First-principles data

Calculations on the gas-phase dissociative electron attachment e⁻ + ZnCl2(thf) → ZnCl(thf) + Cl⁻ (thf: tetrahydrofuran) with B2GP-PLYP-D3(BJ)//ωB97X-D3(BJ) (remark: not checked against measurements) yield an E_th (thermochemical, 0 K) of 1.09 eV.

With PBE0-D3(BJ)/SMD//B3LYP-D4 with no outer waters, we obtain for the formation of [Pd(C₅H₇O₂)(H₂O)₂]⁺ from [Pd(H₂O)₄]²⁺ and C₅H₇O₂⁻ with release of 2 H₂O in aqueous solution (ligand, in any protonation state: acetylacetonate) (remark: the same calculation in ωB97M-V/SMD missed its lab check; the method's mean absolute error on like measurements is 8.8 log units; a structure keeps a stray imaginary mode) a log10 of the association constant at 25 °C of 29.0.